DFT results

1. dihafnium nitride [P4_2/mnm, #136], indium dissolved at low concentration: DFT-r2SCAN indium heat of solution 3.23 eV, E_sol(In) at the solubility limit 3.83 eV, In solute misfit volume ΔV 2.9 Å3
2. Ta5B6 [Cmmm, #65], indium dissolved at low concentration: DFT-r2SCAN indium heat of solution 3.27 eV, E_sol(In) at the solubility limit 3.27 eV, In solute misfit volume ΔV 3.0 Å3
3. AlFeSi2 [Cmcm, #63], indium dissolved at low concentration: DFT-r2SCAN indium heat of solution 1.27 eV, E_sol(In) at the solubility limit 1.27 eV, In solute misfit volume ΔV 7.5 Å3
4. Hf4N3 [R3m, #160], indium dissolved at low concentration: DFT-r2SCAN indium heat of solution 1.61 eV, E_sol(In) at the solubility limit 1.95 eV, In solute misfit volume ΔV 3.0 Å3
5. FeMn3Si4 [R3, #146], indium dissolved at low concentration: DFT-r2SCAN indium heat of solution 2.05 eV, E_sol(In) at the solubility limit 2.05 eV, In solute misfit volume ΔV 11.9 Å3